Q: What does r2SCAN+U give for Cs4NpF10 [I4/m]?
A: The principal component of the electric field gradient at the cesium site is 8.24 ×10²¹ V/m², the EFG asymmetry (Cs) is 0.35, the abs(C_Q) for Cs is 0.684 MHz and the frequency of the uppermost Cs NQR line is 0.145 MHz.

Q: What does r²SCAN give for Sr2Ni4SbAs3 [P-4m2]?
A: The plasma energy ħω_p is 3.59 eV, the Fermi velocity v_F (rms) is 3.76 ×10⁵ m/s, the product of electrical resistivity ρ and carrier mean free path λ is 15.8 ×10⁻¹⁶ Ω m², the minimum unscreened plasma frequency is 2.29 eV, the Drude plasma energy (maximum over directions) is 4.09 eV and the ρλ product along the best axis is 12.5 ×10⁻¹⁶ Ω m².

Task: estimate the r²SCAN result for Ti4RhPt3 [Pm].
Answer: worst-axis resistivity scaling figure of merit ρ_0 × λ 19.6 ×10⁻¹⁶ Ω m²

Task: estimate the r²SCAN result for Ga4Ti8C3N [#164].
Answer: ΔE_f -1.0 eV/atom

Q: What does r²SCAN give for BaMg2RhGa [P4/mmm]?
A: The spontaneous magnetization is 0.035 T and the P(E_F) is 34 %.

Q: What does r²SCAN give for ScMg2In [P4/mmm]?
A: The principal component of the electric field gradient at the scandium site is 1.02 ×10²¹ V/m², the EFG asymmetry (Sc) is 0.00, the abs(C_Q) for Sc is 5.44 MHz, the frequency of the uppermost Sc NQR line is 1.16 MHz, the principal component of the electric field gradient at the magnesium site is 0.83 ×10²¹ V/m² and the EFG asymmetry (Mg) is 0.35.

Task: estimate the r2SCAN+U result for Mo3Rb2CsF12 [#166].
Answer: effective mass of electrons in the (001) plane 1.8 m₀ and effective electron mass in the c direction 36 m₀

Q: What does r²SCAN give for Rb3Na2PbF9 [P-3m1]?
A: The ΔE_f is -2.7 eV/atom.

Q: What does r2SCAN+U+rVV10 give for CsKCoCl4 [P21/m]?
A: The principal component of the electric field gradient at the cesium site is 3.24 ×10²¹ V/m², the EFG asymmetry (Cs) is 0.50, the abs(C_Q) for Cs is 0.269 MHz, the frequency of the uppermost Cs NQR line is 0.056 MHz, the principal component of the electric field gradient at the potassium site is -1.30 ×10²¹ V/m² and the EFG asymmetry (K) is 0.95.

Task: estimate the r²SCAN result for Sn3InNi12 [#123].
Answer: net spin magnetic moment including spin–orbit interaction 1.33 μB per formula unit

Q: What does r2SCAN+rVV10 give for Ba5Cd2Sb5F [Cmcm]?
A: The closest Ba–F contact distance is 2.66 Å, the Sb–Sb nearest-neighbor distance is 2.82 Å, the closest Cd–Sb contact distance is 2.92 Å and the closest Ba–Sb contact distance is 3.46 Å.

Task: estimate the r²SCAN result for In3Pd2Ca2 [#12].
Answer: plasma energy ħω_p 4.07 eV, Fermi velocity v_F (rms) 6.37 ×10⁵ m/s, product of electrical resistivity ρ and carrier mean free path λ 20.8 ×10⁻¹⁶ Ω m², minimum unscreened plasma frequency 3.36 eV, Drude plasma energy (maximum over directions) 4.68 eV and ρλ product along the best axis 17.2 ×10⁻¹⁶ Ω m²

Q: What does r²SCAN give for Ruddlesden-Popper Ba2SnO4 [I4/mmm]?
A: The mean Bader atomic volume of barium is 23.8 Å3, the mean Bader atomic volume of tin is 9.7 Å3 and the mean Bader atomic volume of oxygen is 14.5 Å3.

Q: What does r²SCAN give for Ir2LaO6 [#162]?
A: The average electron effective mass is 5.30 m₀.

Q: What does r²SCAN give for Hf3Ti2In [Cmmm]?
A: The logarithmic volume derivative of the magnetic moment is 1.83 and the K is 104 GPa.

Task: estimate the r²SCAN result for Co9YSi4 [#140].
Answer: worst-axis resistivity scaling figure of merit ρ_0 × λ 31.7 ×10⁻¹⁶ Ω m² and spin polarisation of the current 99 %

Task: estimate the r2SCAN+rVV10 result for C32H16GeI2N8 [#2].
Answer: splitting of the top two valence bands 0.43 eV

Task: estimate the r²SCAN result for ZnCa2P [#38].
Answer: mean Bader atomic volume of calcium 15.0 Å3, mean Bader atomic volume of zinc 29.7 Å3 and mean Bader atomic volume of phosphorus 33.8 Å3

Task: estimate the r²SCAN result for Mn2SmSi2 [#139].
Answer: average Bader charge of Sm 1.54 e, average Bader charge of Mn 0.31 e and average Bader charge of Si -1.09 e

Q: What does r²SCAN give for SnRh4Mg2Ge [#123]?
A: The C11 is 274 GPa, the C12 is 88.3 GPa, the C13 is 161 GPa, the C33 is 196 GPa, the C44 is 90.7 GPa and the C66 is 57.8 GPa.

Q: What does r²SCAN give for AlMn2Zr3 [#123]?
A: The ε_2^inter(3 eV) is 14 and the ε_2^inter(5 eV) is 7.9.

Task: estimate the r2SCAN+rVV10 result for La5SbSe4 [#139].
Answer: La 5d partial density of states at the Fermi level per eV per La atom 0.75, La 4f partial density of states at the Fermi level per eV per La atom 0.19, Sb 5s partial density of states at the Fermi level per eV per Sb atom 0.003, Sb 5p partial density of states at the Fermi level per eV per Sb atom 0.088 and Se 4p partial density of states at the Fermi level per eV per Se atom 0.063

Task: estimate the r²SCAN result for RuLi5O5 [#12].
Answer: magnetic moment 0.0 μB per atom

Task: estimate the r2SCAN+U result for Ce3Cs2Br8 [#2].
Answer: mean Bader atomic volume of cesium 39.6 Å3, mean Bader atomic volume of cerium 25.2 Å3 and mean Bader atomic volume of bromine 41.6 Å3